Q: What does DFT (LDA) give for GeSc4Te7 [P-3m1]?
A: The me* is 0.64 mₑ.

Task: estimate the DFT-PBEsol result for Sn3Si5 [Pm] (remark: doubtful: the gap is so narrow that the bands may be inverted).
Answer: me* 0.18 mₑ

Task: estimate the DFT-PBE result for Al5GaIn2N8 [P3m1] (+1.6% biaxial strain parallel to (0001)).
Answer: me* 0.22 mₑ

Q: What does DFT-PBE give for AlGaSb2 [Cm] (sheared by +4.5% between the [100] and [010] axes)?
A: The me* is 0.03 mₑ.

Q: What does DFT-PBE give for HfTiO4 [I-4m2]?
A: The me* is 0.82 mₑ.

Task: estimate the DFT-PBEsol result for Ge3O8Ti [P2/m] (constrained to the Ge3HfO8 lattice).
Answer: me* 0.31 mₑ

Task: estimate the MS2 result for Li2NbO6Ta [R-3] (+1.5% [0001] uniaxial strain).
Answer: me* 0.61 mₑ

Q: What does DFT-PBEsol give for GeMg4O8Si [P3m1]?
A: The me* is 0.41 mₑ.

Q: What does RPBE give for Ba2LaNbO6 [C2/m] (+2% biaxial strain parallel to (001))?
A: The me* is 0.78 mₑ.

Task: estimate the rSCAN result for In5N6Sc [R3].
Answer: me* 0.13 mₑ

Task: estimate the DFT-PBE result for AlAs3GaIn [P3m1] (remark: doubtful: the gap is so narrow that the bands may be inverted).
Answer: me* 0.03 mₑ

Task: estimate the DFT-PBE result for AlGa2O6Sc [Cm].
Answer: me* 0.35 mₑ

Q: What does DFT-PBE give for Al2GaInSe6 [Cm] (+2.4% biaxial strain parallel to (001))?
A: The me* is 0.24 mₑ.

Q: What does r2SCAN+rVV10 give for GeO8Si3 [C2]?
A: The me* is 0.56 mₑ.

Q: What does RPBE give for MoO6W [Amm2] (+3% [010] uniaxial strain) (remark: doubtful)?
A: The me* is 0.55 mₑ.

Q: What does PBE+D3(BJ) give for S7SeSn4 [Cm] (remark: doubtful)?
A: The me* is 0.38 mₑ.

Task: estimate the DFT (r2SCAN) result for MgNiO2 [C2/m] (remark: not the ground state).
Answer: me* 1.44 mₑ

Q: What does DFT-PBEsol give for a sheet of PbCdBr4 (-0.5% biaxial strain in its plane)?
A: The me* is 0.53 mₑ.

Q: What does DFT (LDA) give for BiLi2NbO6 [R3] (+1% [0001] uniaxial strain)?
A: The me* is 0.76 mₑ.

Task: estimate the PBE+D3(BJ) result for O2SnZn [P4mm] (at 2 gigapascals).
Answer: me* 0.46 mₑ

Task: estimate the DFT-PBEsol result for KScHf2O6 [Amm2] (remark: doubtful).
Answer: me* 1.96 mₑ

Q: What does DFT-PBE give for CHfO6Si [P1] (+3% (100) biaxial strain, out-of-plane dimension fixed)?
A: The me* is 1.97 mₑ.

Q: What does DFT (r2SCAN) give for LiOSbSe [R3m] (constrained to the LiSbOS lattice)?
A: The me* is 0.41 mₑ.

Task: estimate the DFT-PBE result for Mg3Se4Zn [P-43m] (constrained to the ZnCd3Se4 lattice).
Answer: me* 0.16 mₑ

Task: estimate the RPBE result for sodium hexafluoroantimonate(V) (NaSbF6) [Fm-3m].
Answer: me* 0.97 mₑ

Q: What does PBE+D3(BJ) give for Bi4S3Te3 [Cm] (+2.4% biaxial strain parallel to (100))?
A: The me* is 0.28 mₑ.

Task: estimate the DFT-PBEsol result for Cl6Cs2GeSn [P4/mmm] (remark: doubtful: the gap is so narrow that the bands may be inverted).
Answer: me* 0.12 mₑ

Task: estimate the DFT-PBE result for Zr2Sn2S7Se [P3m1] (at 2 GPa) (remark: doubtful: the gap is so narrow that the bands may be inverted).
Answer: me* 0.60 mₑ

Q: What does SCAN give for YAl3O6 [R3]?
A: The me* is 0.47 mₑ.

Q: What does optB88-vdW give for HfO8SiZr2 [I-42m] (constrained to the HfZr2TiO8 lattice)?
A: The me* is 1.49 mₑ.

Task: estimate the DFT-PBEsol result for HfO6Sr2Zr [P4/mmm] (at 4 gigapascals).
Answer: me* 0.47 mₑ

Q: What does DFT-PBEsol give for InGaAl2N4 [Cm] (+2% biaxial strain in the (001) plane, other dimensions held)?
A: The me* is 0.18 mₑ.